Simulation summary

- HfSnS$_4$ [Imma], Sb$_\text{S}$ center (next to 1 Hf and 2 Sn), on 1 of 16 sublattice sites: GGA-PBE ΔE$_{sub}$ 1.03 eV
- ordered Sc$_{0.5}$Ga$_{0.5}$N [R$\bar{3}$m], Al$_\text{Ga}$ center, +1% biaxial strain in the (0001) plane (cubic {111}), 1 in 7 substituted: MACE-MPA-0 (machine-learned potential) ΔE$_{sub}$ -2.15 eV
- Zr2CSn MAX phase [P63/mmc], B substituting for C, 1 in 8: r²SCAN+rVV10 (remark: doubtful: it includes the strain energy of another functional's geometry) ΔE$_{sub}$ 0.80 eV
- Re$_2$C [P6$_3$/mmc], Fe$_\text{Re}$ center, on 1 of 16 sublattice sites: MACE-MPA-0 (machine-learned potential) ΔE$_{sub}$ 0.74 eV
- ordered Sn$_{0.25}$Si$_{0.75}$ [P$\bar{4}$m2], As$_\text{Sn}$ center, on 1 of 8 sublattice sites: SevenNet-l3i5 (machine-learned potential) ΔE$_{sub}$ 0.06 eV
- ZnTiO$_2$Cl$_2$, Br$_\text{Cl}$ center (next to 2 Ti) in a sheet, on 1 of 8 sublattice sites: MACE-MPA-0 (machine-learned potential) ΔE$_{sub}$ 0.44 eV
- InAl4P3As2 [Imm2], Zn substituting for Al (site 3 of 4), 1 in 12: GGA-PBEsol ΔE$_{sub}$ 1.39 eV
- SnPtS$_2$Se$_2$ [P3m1], As$_\text{Se}$ center (site 1 of 4), on 1 of 12 sublattice sites: GGA-PBE (remark: doubtful: it includes the strain energy of another functional's geometry) ΔE$_{sub}$ 0.84 eV
- ordered Ta$_3$Sn$_{0.5}$Ge$_{0.5}$ [Pm$\bar{3}$], Si$_\text{Ge}$ center, on 1 of 4 sublattice sites: GGA-PBE (remark: doubtful: it includes the strain energy of another functional's geometry) ΔE$_{sub}$ -0.36 eV
- Mg$_2$PCl [R3m], Se$_\text{Cl}$ center, at a (0001) biaxial strain of +1.2% (ordered structure's axes), site fraction 1/7: PET-OMat-S (machine-learned potential) ΔE$_{sub}$ 0.75 eV
- ThO2 [Fm-3m], H substituting for O, 1 in 16: GGA-PBEsol ΔE$_{sub}$ 6.06 eV
- YScCo4B4 [P4/mmm], Hf substituting for Y, 1 in 4: MACE-MPA-0 (machine-learned potential) ΔE$_{sub}$ 0.08 eV
- HfMoC [P3m1], Zr$_\text{Hf}$ center, on 1 of 9 sublattice sites: r²SCAN+rVV10 (remark: doubtful: it includes the strain energy of another functional's geometry) ΔE$_{sub}$ 0.28 eV
- ordered Sn$_{1.5}$Ge$_{1.5}$N$_4$ [P$\bar{6}$], S$_\text{N}$ center (next to 3 Sn), on 1 of 16 sublattice sites: GGA-PBEsol ΔE$_{sub}$ 0.90 eV
- ordered Si$_{0.5}$Ge$_{0.5}$ [I$\bar{4}$m2], C$_\text{Ge}$ center (next to 2 Ge and 2 Si), -0.8% (001) epitaxial strain, dopant fraction 1/15: optB88-vdW (remark: doubtful: it includes the strain energy of another functional's geometry) ΔE$_{sub}$ 1.22 eV
- Cd4SSe3 [P3m1], Bi substituting for Se (site 2 of 3), 1 in 12: MACE-MPA-0 (machine-learned potential) ΔE$_{sub}$ 2.02 eV
- InAlPAs [Pmm2], Mg$_\text{Al}$ center, on 1 of 8 sublattice sites: PET-OMat-S (machine-learned potential) ΔE$_{sub}$ 0.33 eV
- InGa$_2$N$_3$ [P3m1], Sn$_\text{In}$ center (site 1 of 2), on 1 of 6 sublattice sites: GGA-PBE (remark: doubtful: it includes the strain energy of another functional's geometry) ΔE$_{sub}$ 0.62 eV
- minrecordite CaZnC$_2$O$_6$, Ga$_\text{C}$ center, on 1 of 8 sublattice sites: GGA-PBEsol ΔE$_{sub}$ 2.83 eV
- lautite (CuAsS) [Pnma], Te$_\text{S}$ center, on 1 of 8 sublattice sites: r2SCAN meta-GGA ΔE$_{sub}$ 0.81 eV
- Ta$_3$NbS$_7$Se [P3m1], I$_\text{Se}$ center, on 1 of 4 sublattice sites: r²SCAN+D3(BJ) (remark: doubtful: the cells may differ in a second way, such as a distortion that only some of them made, so their differences needn't come from the stated change) ΔE$_{sub}$ -0.09 eV
- Na3PSe4 [P-421c], Sb substituting for P, 1 in 4: AM05 (remark: doubtful: it includes the strain energy of another functional's geometry) ΔE$_{sub}$ 0.46 eV
- BaPtP [P2$_1$3], Se$_\text{P}$ center, on 1 of 8 sublattice sites: r²SCAN+rVV10 (remark: doubtful: it includes the strain energy of another functional's geometry) ΔE$_{sub}$ 0.02 eV
- MgSiN2 [P3m1], C substituting for N (3-fold site), 1 in 18: r²SCAN+D3(BJ) ΔE$_{sub}$ 2.77 eV
- Si-II, Mn$_\text{Si}$ center, on 1 of 32 sublattice sites: SevenNet-l3i5 (machine-learned potential) ΔE$_{sub}$ -0.09 eV
- α-quartz GeO$_2$ [P3$_1$21], N$_\text{O}$ center, on 1 of 18 sublattice sites: GGA-PBE (remark: doubtful: it includes the strain energy of another functional's geometry) ΔE$_{sub}$ 4.56 eV
- SnMgO2 [P21/m], Sb substituting for Sn, 1 in 8: r2SCAN meta-GGA (remark: doubtful: it includes the strain energy of another functional's geometry) ΔE$_{sub}$ 1.52 eV
- WMoO6 [Pm], Nb substituting for W, 1 in 4: rVV10 (remark: doubtful) ΔE$_{sub}$ 0.37 eV
- rock-salt NaF, Co substituting for Na, 1 in 16: vdW-DF2 (remark: doubtful: it includes the strain energy of another functional's geometry) ΔE$_{sub}$ 4.51 eV
- In2AlAs2Sb [P3m1], Te substituting for Sb, under -1.6% of biaxial strain in the (0001) plane (on the ordered crystal's own axes), 1 in 4: GGA-PBEsol (remark: doubtful) ΔE$_{sub}$ -0.06 eV
- CuBiSCl$_2$ [Cmcm], Se$_\text{S}$ center, on 1 of 6 sublattice sites: r²SCAN+rVV10 (remark: doubtful: it includes the strain energy of another functional's geometry) ΔE$_{sub}$ 0.24 eV
- Si3Ge [Imm2], P substituting for Ge, 1 in 8: r2SCAN meta-GGA ΔE$_{sub}$ 0.28 eV